Calculated properties

Crystal, System, Functional, Result
first intermediate in the aqueous cleavage of the Si-Si bond of Si(SiH3)3-SiH3 (a cluster model of silicon) by OH⁻ with N(CH3)4⁺, "3 further explicit waters, etchant at 1 mol/L, its parts already together, associative path; at this point: adduct", ωB97M-V/SMD//B3LYP-D4, Si-Si Wiberg bond order (bond to the leaving group) 0.97; intrinsic atomic orbital charge on the central Si 0.30 e; intrinsic atomic orbital charge on the leaving Si 0.36 e; Si-O Wiberg bond order (new bond) 0.44
intermediate in the aqueous oxidation of the Si-Si bond of SiH(OSiH3)2-SiH3 (a cluster model of silicon's native oxide) by H2O2 with F⁻, "3 further explicit waters, etchant at 1 mol/L, its parts already together, multistep oxidation; at this point: adduct", ωB97M-V/SMD//B3LYP-D4, Si-Si Wiberg bond order (bond to the leaving group) 0.89; intrinsic atomic orbital charge on the central Si 1.21 e; intrinsic atomic orbital charge on the leaving Si 0.29 e
the third intermediate in the aqueous cleavage of the Si-Si bond of SiH(NH2)2-SiH3 (a cluster model of silicon-rich nitride) by HF, "3 further explicit waters, etchant at 1 mol/L, associative path; at this point: adduct", ωB97M-V/SMD//B3LYP-D4, Si-Si Wiberg bond order (bond to the leaving group) 0.83; intrinsic atomic orbital charge on the central Si 1.24 e; intrinsic atomic orbital charge on the leaving Si 0.20 e